{"compound": "zinc-blende gallium antimonide", "space_group": "F-43m, no. 216", "system": "Te_Sb center, charge +1, atom: Ga with 3 Sb at 2.64 to 2.65 Å and 1 Te at 2.76 Å, 2.8 Å from the defect", "method": "PBEsol ΔSCF on r2SCAN geometries", "remark": "such values missed their lab check, which had only other elements; one k-point can split like atoms by about 0.3 eV", "Ga 2p core-level shift relative to the perfect crystal [eV]": 0.42}
{"compound": "a shorted capacitor of wurtzite Zn0.67Mg0.33O (0001) between Zr-ended ZrB2(0001) electrodes", "system": "8 cation planes thick, ordered alloy with zigzag chains of the rarer cation, AlB2-type ZrB2 strained to fit the film, single domain", "method": "r2SCAN+rVV10", "remark": "not checked against measurements; an interface reacted; sensitive to the k-mesh; carriers spilled into the film in r2SCAN+rVV10, so barriers and fields reflect a pinned band edge, not the interface", "electric displacement field (D) at the film midplane [μC/cm²]": 86.9}
{"compound": "wurtzite aluminum nitride", "system": "Li_Al center, total magnetization (μB): 1 for q = -1, 0 for q = -2", "method": "DFT (r2SCAN)", "remark": "such values missed their lab check", "structural relaxation energy of the q = -1 state from the atomic positions of the q = -2 state [eV]": 0.51, "Huang–Rhys factor on the q = -1 potential energy surface, starting from the q = -2 structure": 7.4, "effective phonon energy ħΩ in charge state -1, along the -1/-2 configuration coordinate [meV]": 55, "structural relaxation energy of the q = -2 state from the atomic positions of the q = -1 state [eV]": 0.73, "Huang–Rhys factor on the q = -2 potential energy surface, starting from the q = -1 structure": 9.4, "effective phonon energy ħΩ in charge state -2, along the -1/-2 configuration coordinate [meV]": 69}
{"compound": "PtAl2 (platinum dialuminide)", "space_group": "Fm-3m, no. 225", "system": "vacancy-mediated migration of La, Al-site substitutional–vacancy pair, vacancy also on the Al site", "method": "optB86b-vdW on r2SCAN geometries", "remark": "the same calculation in r2SCAN missed its lab check; may not be converged with the cell's size", "activation energy of diffusion at a fixed vacancy concentration [eV]": 0.07}
{"compound": "splitting of surface-bound Ta(CH3OH)(CH3O)2(NH2) into surface-bound Ta(CH3O)2(NH2) and CH3OH on the nitrogen-terminated (10-11) face of the epsilon phase of TaN", "method": "harmonic transition-state theory on r2SCAN+rVV10//rev-vdW-DF2", "remark": "the same calculation in rev-vdW-DF2 missed its lab check on barriers", "log₁₀ of the forward rate constant kf (s⁻¹) at 200 °C": 10.8, "log₁₀ of the forward rate constant kf (s⁻¹) at 300 °C": 11.6, "log₁₀ of the forward rate constant kf (s⁻¹) at 400 °C": 12.2, "log10(k_rev/s⁻¹) at 300 °C, per site at unit coverages": 4.2}
{"compound": "zinc-blende gallium arsenide", "space_group": "F-43m, no. 216", "system": "C_i center, charge +1, C2v symmetry, local vibrational mode: the 2nd highest of 2", "method": "RPBE at r2SCAN's lattice", "ω_harm (64-site cell, 1 k-point) [cm⁻¹]": 763}
{"compound": "Ru diffusion along the Σ11 (113)[1-10] symmetric tilt grain boundary in fcc Ir", "method": "RPBE", "remark": "the same calculation in r2SCAN missed its lab check", "Q = E_f + Em along [1-10] (E_f = 0 if no defect must form) [eV]": 2.56, "Q = E_f + Em along [33-2] (E_f = 0 if no defect must form) [eV]": 3.71}
{"compound": "rutile GeO2", "space_group": "P42/mnm", "system": "vanadium (V, which isn't a vacancy) on Ge's site, charge -1, spin 1, about D2h symmetry, nucleus: O with 2 Ge at 1.84 Å and 1 V at 1.97 Å, 1.97 Å from the atom with the most spin, mean of 2 alike", "method": "PBEsol on HSE06 geometries", "isotropic ¹⁷O hyperfine constant A_iso [MHz]": 4.72, "axial component of the ¹⁷O hyperfine tensor, (A∥ − A_iso)/2 [MHz]": 0.88, "¹⁷O quadrupole coupling constant [MHz]": 5.93, "site spin magnetisation (Voronoi-cell integration) [electrons]": 0.004}
{"compound": "V2N (divanadium nitride)", "space_group": "P-31m, no. 162", "system": "vacancy-mediated migration of Mo, substitutional on the V site, paired with a V vacancy, chemical potentials limited by the elemental phases or spontaneous vacancy formation, competing compounds neglected", "method": "PBEsol on r2SCAN geometries", "remark": "the same calculation in r2SCAN missed its lab check; a lower path may be missing; diffusion in real samples may be far faster", "Ea for diffusion, equilibrium cv, V-rich [eV]": 5.51, "Ea for diffusion, equilibrium cv, N-rich [eV]": 3.82}
{"compound": "ordered Mg0.75Cd0.25Te", "space_group": "P-43m, no. 215", "system": "Rh_Mg center, ordered alloy", "method": "DD-RSH-CAM", "highest stable charge state [e]": 1, "lowest stable charge state [e]": -1}
{"compound": "SiO2/Si0.75Ge0.25(001) interface with the Si0.75Ge0.25 strained to Si", "system": "Si dangling bond (backed by two Si and one Ge, a model of the Pb1 centre) with added Cl near the interface, 1.0 Å deep in Si0.75Ge0.25, measured from interface 1", "method": "hybrid DFT (HSE06)", "remark": "one site in one model; the site was built around H, so may be tight; a lower structure may be missing; its depth differs with its charge; not checked against measurements", "Cl binding energy at fixed charge state q = 0 (free-atom reference, positive = bound) [eV]": 3.05, "Cl binding energy Eb (free-atom reference, EF at the Si0.75Ge0.25 VBM, positive = bound) [eV]": 3.05, "energy cost of removing the bound Cl as a free atom with EF at mid-gap of Si0.75Ge0.25 [eV]": 3.05, "Eb vs. free Cl atom (EF = Ec of Si0.75Ge0.25, > 0 if bound) [eV]": 2.92}
{"compound": "SiO2(101) (α-cristobalite, 4.9 single silanols/nm²)", "system": "reaction O-H* + ScCp3 → O-Sc(C5H5)2* + CpH (first ligand exchange), 1.63 nm² supercell", "method": "r2SCAN+rVV10", "remark": "not checked against measurements; a ligand has slipped in that state", "binding energy of the reactant to the surface (negative if bound) [eV]": -1.24}